## amorphous InGaZnO4 cooled from the melt at 270 K/ps, O atom (bonded to 2 Ga and 1 Zn; 3.99 Å from the defect) at interstitial H (charge +1; as a hydroxyl; nearest metals Ga at 2.3 Å, Ga at 2.5 Å, In at 3.2 Å, Ga at 3.4 Å and In at 3.5 Å)
r²SCAN results
remark: not checked against measurements; a learned potential made the glass; includes a lasting rearrangement of the glass; without the cell's charged background, about 0.2 eV higher per unit of positive charge; with the core hole its sign may differ
initial-state O 1s binding-energy shift (relative to its element's mean in the defect-free film): 0.72 eV
initial-state O 1s binding-energy shift (relative to the same atom without the defect): 0.25 eV

## dried non-crystalline SiO2 with strained, surface-exposed Si and free OH at an areal density of 1.4 nm⁻², Hf atom (in Br3Hf; bonded to 3 Br, and to 2 O of the surface) of reacted HfBr4 (split into Br3Hf (on O and Si) and Br (on Si)), coverage 0.69 per nm²
r2SCAN ΔSCF on r2SCAN+rVV10 geometries results
remark: not checked against measurements; one small patch, and a learned potential made the glass; the surface is metastable, as it has a lower form; other products may be lower; less sure for a transition metal in a compound
core-level Hf 4f7/2 binding-energy shift (relative to Hf bonded to 4 Br in gaseous HfBr4): -1.09 eV
initial-state part of the Hf 4f7/2 shift (relative to Hf bonded to 4 Br in gaseous HfBr4): -0.65 eV
final-state (screening) part of the Hf 4f7/2 shift (relative to Hf bonded to 4 Br in gaseous HfBr4): -0.44 eV

## two-atom system of uncharged Mg and Ag in free space, lowest electronic state found, spin-unrestricted
scalar-relativistic r2SCAN results
remark: spin-contaminated, so the true ground state's may differ
net number of unpaired spins (1 Å apart): 1
net number of unpaired spins (1.1 Å apart): 1

## CoH(PF3)2(ads) → Co(PF3)2(ads) + H(ads) on CoSi(100) with mixed Co/Si termination
rev-vdW-DF2 results
remark: this method puts whole depositions too far uphill; a bond is so stretched that an adsorbate may be little more than its pieces
reaction energy (each species adsorbed separately): 0.19 eV

## hexagonal InMgY in P-62m, r2SCAN structure
r2SCAN with spin–orbit coupling + Boltzmann transport with a constant mean free path results
remark: not checked against measurements
transverse orbital magnetoresistance Δρ/ρ (averaged over three axes, with field times mean free path at 100 T nm): 1.9 %
transverse orbital magnetoresistance Δρ/ρ (averaged over three axes, with field times mean free path at 1000 T nm): 100 %
longitudinal orbital magnetoresistance Δρ/ρ (averaged over three axes, with field times mean free path at 100 T nm): 0.46 %
longitudinal orbital magnetoresistance Δρ/ρ (averaged over three axes, with field times mean free path at 1000 T nm): 11 %

## the reaction Ti(CH3)2(Cp)* → Ti(CH3)(Cp)* + CH3* on Al-terminated Al3Ti(110)
optB88-vdW//rev-vdW-DF2 results
remark: the same calculation in rev-vdW-DF2 missed its lab check
activation barrier from the adsorbed reactant: 0.07 eV

## clean β-Si3N4(0001) slab, Cl atom (bonded to Si of the surface; Cl-surface Si 2.02 Å; one of 3 alike) of the adsorbed product of the step HfCl3* → HfCl2* + Cl* (earlier: HfCl4 dissociates at its bond to Cl), coverage 0.67 per nm²
PBEsol ΔSCF on r2SCAN+rVV10 geometries results
remark: not checked against measurements; the surface is metastable, as it has a lower form; the product may have lower forms
core-level Cl 2p3/2 binding-energy shift (relative to Cl bonded to Hf in gaseous HfCl4): -1.56 eV

## intermediate (INT) along the aqueous-phase pathway for Si–O bond breaking by F⁻ in the Si(OH)3-OSi(OH)3 cluster model of SiO2, 3 further explicit waters, etchant at 1 mol/L, associative path; at this point: adduct
B3LYP-D4/C-PCM results
Si-O distance (bond to the leaving group): 1.756 Å
Si-F distance (new bond): 1.737 Å
angle between the new bond and the bond to the leaving group: 179 degrees

## rupture of the Si–O bond of SiH2(SiH3)-OH, a molecular model of silicon, by H3PO4 in aqueous medium, 3 further explicit waters, etchant at 1 mol/L, associative path
ωB97M-V/C-PCM//B3LYP-D4 results
remark: this method missed its lab check; a structure keeps a stray imaginary mode
Gibbs energy of the intermediate relative to the separated reactants (adduct, 25 °C): 21.5 kJ/mol

## gas-phase ligand-exchange reaction Al(CH3)2Cl + Zn(C2H5)2 → Al(C2H5)(CH3)Cl + Zn(C2H5)(CH3)
ωB97X-D3(BJ) results
Al-C distance (new bond in the first product): 1.94 Å
Al-C Mayer bond order (new bond in the first product): 1.05
Hirshfeld charge on the Al in the first product: 0.57 e
Zn-C distance (new bond in the second product): 1.94 Å
Zn-C Mayer bond order (new bond in the second product): 1.01
Hirshfeld charge on the Zn in the second product: 0.48 e

## H atom transfer from adsorbed SiH3Cl to the Si-terminated Mo3Si(110) surface, leaving SiH2Cl*
harmonic transition-state theory on RPBE//rev-vdW-DF2 results
log10 of the forward rate constant in s⁻¹ (200 °C): 10.2
log10 of the forward rate constant in s⁻¹ (300 °C): 10.8
log10 of the forward rate constant in s⁻¹ (400 °C): 11.2
log10 of the reaction probability per collision from the gas (300 °C): 0.0

## step in which adsorbed CH2CHCHCH2 and adsorbed O react to give adsorbed CH2CHCCH2 and adsorbed OH on Rh(111)
RPBE//rev-vdW-DF2 results
activation barrier from the separately adsorbed reactants: 1.58 eV

## an isolated pair of neutral Ca and I atoms, lowest electronic state found, head-on collision, by centre-of-mass energy
scalar-relativistic Hartree-Fock results
remark: not checked against measurements
distance of closest approach (at 1000 eV): 0.610 Å
distance of closest approach (at 3000 eV): 0.4175 Å

## Al at the Ir(111)/TiN(111) coincidence interface with Ti-terminated TiN, one solute atom per 1.02 nm², matched at 16:13 surface cells, rotated by 13.9°, TiN strained by 0.8% and 0.8%
RPBE results
remark: the same calculation in r2SCAN missed its lab check; an idealized interface, with no sites tried inside the TiN; the conductor would break within itself first
Rice-Wang change in the work of separation per solute atom (negative if embrittling) (solute on the TiN fracture surface): 1.57 eV

## amorphous phase of In-Ga-Zn-O with 2:1:2 cation stoichiometry, O atom (bonded to 1 In, 1 Ga and 2 Zn; 3.54 Å from the defect) at interstitial H (charge -1; as H on metal; nearest metals Zn at 1.8 Å, In at 1.9 Å, Zn at 2.4 Å, In at 3.3 Å and Zn at 3.4 Å)
r²SCAN results
remark: not checked against measurements; a learned potential made the glass; usually not the lowest form at this charge; without the cell's charged background, about 0.2 eV higher per unit of positive charge; with the core hole its sign may differ
initial-state O 1s binding-energy shift (relative to its element's mean in the defect-free film): 0.16 eV
initial-state O 1s binding-energy shift (relative to the same atom without the defect): -0.04 eV

## gaseous AlCl(NHtBu), name: (tert-butylamido)chloroaluminium
binary-encounter-Bethe (BEB) theory on Hartree-Fock orbitals with an ωB97M-V threshold results
remark: not checked against measurements
total electron-impact ionization cross section at 8 eV: 0.0359 Å²
total electron-impact ionization cross section at 10 eV: 0.408 Å²
total electron-impact ionization cross section at 12 eV: 0.939 Å²
total electron-impact ionization cross section at 15 eV: 2.64 Å²
total electron-impact ionization cross section at 20 eV: 6.86 Å²
total electron-impact ionization cross section at 30 eV: 12.8 Å²

## amorphous phase of In-Ga-Zn-O with 2:1:1 cation stoichiometry, O atom (bonded to 2 In and 1 Ga; 2.93 Å from the defect) at an O vacancy holding one H (charge +1; as H on metal; the missing O was bonded to 3 In and 1 Ga; nearest metals In at 2.0 Å, Ga at 2.0 Å, In at 2.7 Å, In at 3.3 Å and Ga at 3.6 Å)
HSE06 on r2SCAN geometries results
remark: such values missed their lab check; a learned potential made the glass
quadrupole coupling C_Q of ¹⁷O: 4.56 MHz

## amorphous In-Ga-Zn oxide (In:Ga:Zn = 1:3:2), O atom (bonded to 1 In, 1 Ga and 1 Zn; 3.19 Å from the defect) at an O vacancy (charge 0; the missing O was bonded to 2 Ga and 1 Zn; nearest metals Ga at 1.5 Å, Ga at 1.8 Å, Zn at 2.7 Å, Ga at 3.4 Å and Zn at 3.5 Å)
r²SCAN results
remark: such values missed their lab check; a learned potential made the glass
quadrupole coupling C_Q of ¹⁷O: 3.98 MHz
field-gradient asymmetry η: 0.52

## the reaction cyclo[CH2CH2CH2CH2CH]* → cyclo[CH2CH2CH2CHCH]* + H* on Ir(111)
harmonic transition-state theory on optB88-vdW//rev-vdW-DF2 results
remark: the same calculation in rev-vdW-DF2 missed its lab check on barriers
log10 of the forward rate constant in s⁻¹ (200 °C): 9.4
log10 of the forward rate constant in s⁻¹ (300 °C): 10.0
log10 of the forward rate constant in s⁻¹ (400 °C): 10.5
log10 of the backward rate constant in s⁻¹ (300 °C, per site at unit coverages): 6.2

## 4H-silicon carbide in P63mc, pair made of a fluorine atom occupying a carbon lattice site and a silicon vacancy, 4H polytype, charge +2, spin 3/2, on the hexagonal site of Si and the quasi-cubic site of C, about Cs symmetry, nucleus: C with 3 Si at 1.84 to 1.85 Å, with the most spin, mean of 3 alike
HSE results
remark: a state with opposed spins is lower; not HSE06's ground state
principal ¹³C hyperfine value (smallest in size): 13.0 MHz
principal ¹³C hyperfine value (middle in size): 13.3 MHz
principal ¹³C hyperfine value (largest in size): 77.5 MHz
core-polarization part of the isotropic ¹³C hyperfine coupling: -24.5 MHz

## amorphous In-Zn oxide (In:Zn = 5:1), O atom (bonded to 4 In and 1 Zn at 2.21 to 2.38 Å), defect-free, quenched sample 1
LAK on r2SCAN geometries results
remark: such values missed their lab check; a learned potential made the glass
quadrupole coupling C_Q of ¹⁷O: 1.42 MHz

## the gas-phase reaction [ZnH(vinyl)]2 → 2 ZnH(vinyl)
a collision-limit estimate on CCSD(T)//PBE0-D3(BJ) results
remark: not checked against measurements
log10 of an upper bound on the high-pressure rate constant in s⁻¹ (200 °C): 12.4

## Ti(HBr)(NH)Br3 adsorbed on N/Ti-terminated TiN(100)
r2SCAN+rVV10//rev-vdW-DF2 results
remark: the same calculation in rev-vdW-DF2 missed its lab check
formation energy (against Ti(s), HBr(g), NH3(g) and H2(g)): -8.60 eV

## gaseous MoF2Cl4⁻, doublet, anion of: tetrachlorodifluoromolybdenum
ωB97X-D3(BJ) results
zero-point energy: 0.263 eV
lowest harmonic wavenumber: 80 cm-1
highest harmonic wavenumber: 689 cm-1